DFT results

## reactant complex of the gas-phase ligand exchange WOF4 + SiH3N(CH3)2 → WO(N(CH3)2)F3 + SiH3F, singlet state
ωB97X-D3(BJ) results
r(Si–F) for the bond made in the reaction: 2.80 Å
Si-F Mayer bond order (bond formed by the reaction): 0.04

## first transition state in the aqueous cleavage of the Si-F bond of Si(OH)3-F by OH⁻, 2 further explicit waters, etchant at 1 mol/L, associative path; at this point: Si-O forms and H transfer
B3LYP-D4/C-PCM results
Si–F distance to the leaving group: 1.641 Å
magnitude of the imaginary wavenumber: 149 cm^-1
forming Si–O bond distance: 2.509 Å
attack angle relative to the bond to the leaving group: 177 °